First-principles data

Within PBEsol+SOC, L12 TiNi₃ is found to have an electronic DOS in a window of about ±0.2 eV centered on the Fermi energy of 0.507 states/eV per atom.
InSc (space group P4/mmm) was studied in DFT-PBEsol, where its V/N equals 21.6 Å³/atom.
ZrRu₂Si (space group Fm-3m, cubic) was studied in DFT-PBEsol, where its VRH Poisson's ratio equals 0.305, its polycrystalline P-wave velocity equals 6.468 km s⁻¹, its transverse elastic wave velocity in the polycrystal equals 3.423 km s⁻¹ and its Debye temperature Θ_D from the average sound velocity equals 466.8 K.
Within DFT-HSE06, ordered SrMg₀.₅Zn₀.₅ (space group P4/mmm, tetragonal) (shear strain of +2.25% between the [100] and [001] directions) is found to have a min. optical phonon freq. at Γ (imag. as negative) of 75.15 cm⁻¹.
Within AM05, HgPbS₂ (space group P-4m2, tetragonal) (remark: doubtful) is found to have a hole effective mass (harmonic mean over directions) of 1.039 m_e.
Within DFT-r2SCAN, ErMnCo4 (space group F-43m) is found to have a V/N of 13.7 Å³/atom.
CaZrBi₂ (space group R-3m, rhombohedral) (-1.2% uniaxial deformation along [1-100]) was studied in PET-OMat-S (machine-learned potential), where its min. optical phonon freq. at Γ (imag. as negative) equals 82.93 cm⁻¹.
ordered Mg₀.₂Cd₀.₄Zn₀.₄Te (space group R3m, rhombohedral) was studied in PET-MAD-S 1.6 (machine-learned potential) (remark: without LO-TO splitting), where its highest-frequency Γ mode without LO–TO splitting equals 284 cm⁻¹.
TiPtS₂Se₂ (space group P-3m1, trigonal) (under 6 GPa pressure) was studied in r2SCAN+D3(BJ), where its min. optical phonon freq. at Γ (imag. as negative) equals 54.69 cm⁻¹.
Within DFT-PBEsol, MgCu₂SiS₂TeSe (space group P1, triclinic) is found to have a bulk modulus B_0 of 70 GPa.
ordered Ta₀.₇₅Nb₀.₂₅NiGa (space group P-43m, cubic) was studied in DFT-HSE06, where its maximum phonon frequency at Γ (simulation cell) equals 282.8 cm⁻¹ and its mixing enthalpy with respect to F-43m TaNiGa and F-43m NbNiGa equals -0.180 meV atom⁻¹.
Within DFT-PBEsol, Ni₂AuZn₃ (space group P4/mmm, tetragonal) is found to have an electronic DOS in a window of about ±0.2 eV centered on the Fermi energy of 0.389 states/eV per atom, a Hill shear modulus of 44.23 GPa, a modulus of elasticity (Hill average) of 121.4 GPa, a C11 of 227.1 GPa, a C12 of 114.8 GPa and a C13 of 144.5 GPa.
Within DFT-r2SCAN, CoGaS (space group Pmn2₁, orthorhombic) is found to have a V/N of 14.2 Å³/atom.
ordered Ba₀.₅Ca₀.₅N₂ (space group C2, monoclinic) ((001) biaxial strain, ε_∥ = -3%, ε_⊥ = 0) was studied in DFT-r2SCAN, where its electronic DOS in a window of about ±0.2 eV centered on the Fermi energy equals 0.443 states/eV per atom, its energy difference ΔE with respect to the unstrained lattice equals 13.03 meV atom⁻¹ and its avg. in-plane stress (+ = tension) equals -4.771 GPa.
Pb₄GeCSn₂ (space group R3m, rhombohedral) was studied in DFT-HSE06, where its bulk modulus B_0 equals 36 GPa.
Within vdW-DF3-opt2, Ta₄Nb₃Ti (space group P4/mmm, tetragonal) is found to have a V/N of 17.6 Å³/atom.
Within DFT (LDA), Sr₂Cr₂OSe₂F₂ (space group I4/mmm, tetragonal) (under 12 GPa pressure) is found to have an electronic DOS in a window of about ±0.2 eV centered on the Fermi energy of 0.551 states/eV per atom, a DOS spin polarization near E_F of 33.79 % and a maximum atom-resolved spin moment of 2.288 μ_B.
La₂Ni₂ON₃ (space group Fmmm, orthorhombic) was studied in r2SCAN+rVV10, where its V/N equals 12.9 Å³/atom.
KInCl3 (space group R3) (+1% biaxial strain in the (0001) plane) was studied in DFT-r2SCAN, where its computed bandgap energy equals 2.53 eV.
ZrTe₂ (zirconium ditelluride) (space group R-3m, rhombohedral) was studied in HSEsol+SOC, where its computed bandgap energy equals 0.00 eV.
TaGa₂ (space group P4/mmm, tetragonal) was studied in TPSS, where its formation energy from the elements equals -0.01 eV/atom.
Sn₃Ge₂C (space group I-4m2, tetragonal) was studied in DFT-PBEsol, where its Debye temperature Θ_D from the average sound velocity equals 272.6 K.
Within HSE12s+SOC, W2TiSi2C5 (space group R3m) (+3% uniaxial strain along [0001], other dimensions held) is found to have an electronic DOS in a window of about ±0.2 eV centered on the Fermi energy of 0.280 states/eV per atom.
Within DFT-r2SCAN, Cr₄Mg (space group P-1, triclinic) is found to have a computed bandgap energy of 0.00 eV.
Within PET-OMAD-S (machine-learned potential), PbHg₃ZnTe₅ (space group R3m, rhombohedral) is found to have a formation energy from the elements of -0.16 eV/atom.
K₃SbTe₃ (space group R3m, rhombohedral) was studied in DFT-PBEsol (remark: doubtful), where its ε(0) equals 9.7.
cubic rubidium hexafluorogermanate was studied in DFT-r2SCAN, where its effective mass of electrons equals 0.64 m_e.
Ba₂ZrGeO₆ (space group Fm-3m, cubic) (at the lattice parameters of Ba₂ZrSnO₆) was studied in DFT-PBEsol, where its computed direct gap E_g,dir equals 2.942 eV.
Ta4InGeN2 (space group P-6m2) (on the lattice of V4InGeN2) was studied in DFT-HSE06, where its electronic DOS in a window of about ±0.2 eV centered on the Fermi energy equals 0.311 states/eV per atom.
Hg₃Zn₄Se₇ (space group I-4m2, tetragonal) (at the lattice parameters of Hg₃Zn₄S₇) was studied in r2SCANh+SOC, where its computed bandgap energy equals 1.34 eV.
Within PET-OMAD-S (machine-learned potential), SnGeSi6 (space group P-42m) is found to have a formation energy from the elements of 0.07 eV/atom.
LiHfIrGe (space group F-43m) was studied in HSE12, where its computed direct gap E_g,dir equals 2.644 eV.